fcc Cu(111) / Pnma Rh2Si(010) junction, listed from the bottom up, matched at 14:2 surface cells, strained by up to 2.7%, close-packed rows parallel / r²SCAN + Landauer transport (remark: this method missed its lab check on sharp joins of pure metals; an idealized interface) / resistance-area product 2.06 fΩ m² / average electron reflection coefficient, incident from the bottom Cu 74.9 % / R̄ for electrons incident from the upper Rh2Si 40.5 % / specific Landauer conductance (per unit area) 0.2796 ×10¹⁵ S/m²
reaction Ru(dmbd)(CO)3* + O* → Ru(CO)3* + CH3C(CH2)C(CH2)(CH3)O* on Ru(0001), dmbd: 2,3-dimethylbutadiene / r²SCAN+rVV10//rev-vdW-DF2 (remark: the same calculation in rev-vdW-DF2 missed its lab check; a ligand is bound by another atom than usual; only an estimate, as no saddle converged) / activation energy Ea (reference: reactants adsorbed separately) 2.40 eV
aluminum (111) surface, bare before adsorption, with 29.0 × 10¹⁴ O atoms/cm² adsorbed, removal of one surface atom as AlO(g), 0.83 nm² cell / rev-vdW-DF2//r²SCAN+rVV10 (remark: not checked against measurements; a rebuilt layer, which a real surface needn't reach; an upper bound) / E_removal (easiest site found, any ligands from the surface) 7.27 eV
OSG network (SiCOH) of composition Si27C18O45H54 with 1.5 silicon atoms per CH3 group, reaction Si-O + HBr → Si-Br + H-O of one molecule with one Si-O bond, lowest found in a search over such bonds / r²SCAN+rVV10 (remark: barely checked against measurements; the glass is a bond-switching model; probably about 0.2 eV too low, to judge by coupled cluster on molecules) / reaction barrier measured from the free molecule and the empty glass 0.72 eV